DFT results

An O atom (bonded to 1 In, 1 Ga and 1 Zn; 2.99 Å from the defect) at interstitial H (charge -1; as a hydroxyl; nearest metals Zn at 2.6 Å, In at 2.6 Å, Ga at 2.6 Å, Zn at 2.6 Å and Ga at 2.7 Å) in amorphous In-Ga-Zn oxide (In:Ga:Zn = 5:1:3) was studied in r2SCAN (remark: not checked against measurements; a learned potential made the glass; it may ionize in a larger cell; metals trap two of the electrons, and in HSE06 such forms are almost never as stable as charge +1; includes a lasting rearrangement of the glass; without the cell's charged background, about 0.2 eV higher per unit of positive charge; with the core hole its sign may differ), where its initial-state O 1s core-level shift (CLS) from the mean O binding energy in the defect-free film equals 0.22 eV and its initial-state ΔBE(O 1s) vs. the same atom without the defect equals -0.11 eV.